Tungsten at an interstitial site (W$_\text{i}$) in Si$_{2}$CN$_{4}$ (Aea2, No. 41) was studied in DD-RSH-CAM, where its E(+1/0) - E$_{VBM}$ equals 3.08 eV, its E$_{CBM}$ - E(+1/0) equals 4.38 eV, its E(0/-1) - E$_{VBM}$ equals 4.90 eV, its E$_{CBM}$ - E(0/-1) equals 2.57 eV, its E(-1/-3) - E$_{VBM}$ equals 6.22 eV and its E$_{CBM}$ - E(-1/-3) equals 1.25 eV.
A missing sulfur atom (v$_\text{S}$) in CdAg$_{2}$GeS$_{4}$ (Pmn2$_{1}$, No. 31) (at (0.23, 0.83, 0.88) on the 4b Wyckoff position) was studied in DFT-HSE06 (remark: further charges may be stable), where its E(+2/0) - E$_{VBM}$ equals 0.60 eV and its E$_{CBM}$ - E(+2/0) equals 1.16 eV.
A missing bismuth atom (v$_\text{Bi}$) in Aurivillius-phase Ta$_{2}$Bi$_{2}$CaO$_{9}$ (Cmc2$_{1}$, No. 36) was studied in r²SCAN with HSE06 band edges (remark: further charges may be stable), where its E(+3/+2) - E$_{VBM}$ equals 0.69 eV, its E$_{CBM}$ - E(+3/+2) equals 3.56 eV, its E(+2/+1) - E$_{VBM}$ equals 1.11 eV, its E$_{CBM}$ - E(+2/+1) equals 3.14 eV, its E(+1/-3) - E$_{VBM}$ equals 1.44 eV and its E$_{CBM}$ - E(+1/-3) equals 2.81 eV.
Within r²SCAN with HSE06 band edges, antisite tin on the antimony sublattice (Sn$_\text{Sb}$) in SnBiSbO$_{6}$ (P312, No. 149) is found to have an E(0/-1) - E$_{VBM}$ of 0.02 eV and an E$_{CBM}$ - E(0/-1) of 3.43 eV.